{"formula": "Mg2Pb2SnS5", "sg": "No. 160", "case": "(11-20)-oriented surface, 7.9 Å film", "xc": "PET-OMat-S (machine-learned potential)", "remark": "doubtful: the cells may differ in a second way, such as a distortion that only some of them made, so their differences needn't come from the stated change", "surface formation energy [J m-2]": 0.24}
{"formula": "LaAuN", "sg": "No. 129", "xc": "DFT (PBEsol)", "DOS near E_F (about ±0.2 eV) [states/eV per atom]": 0.326}